| crystal | space group | case | functional | remark | result |
|---|---|---|---|---|---|
| GaPS₃Se | P1 | - | r2SCAN | - | atomic volume 24 Å3/atom |
| AgHg₂InS₄ | I4̄2m | Oᵢ⁰ center, 32-atom cell | HSE06 | - | computed largest Eg near the Fermi energy 1.056 eV; computed energy gap between occupied and unoccupied states 1.056 eV |
| Mg₆Si₂N | Fm3̄m | - | BEEF-vdW | - | K0 65 GPa |
| HgFeC4N4S4 | I-4 | Se substituting for S, 1 in 8 | PBEsol | - | unit-cell parameter a 11.10 Å; lattice constant c 4.759 Å; average nearest-neighbor distance at the doped site 1.796 Å; atomic volume change ΔΩ/Ω0 1.159 % |
| Y₅Ir₂Pb | Fmmm | - | OFR2 | - | N(E) within ~0.4 eV of EF 0.938 states/eV per atom |
| ordered Rb₂Te₀.₅S₀.₅Se₂ | Cm | - | PET-OMat-S (machine-learned potential) | - | formation enthalpy -0.8 eV per atom |
| YPd₂Si | Pnma | (1 0 0)-oriented surface, 3.6 Å film | r²SCAN+SOC | doubtful: it includes the strain energy of another functional's geometry | specific surface energy 1.6 J m-2 |
| ZrPd5Ag2 | I4/mmm | (100) surface, 4.0 Å film | HSE12 | - | computed E_gap 0.0 eV |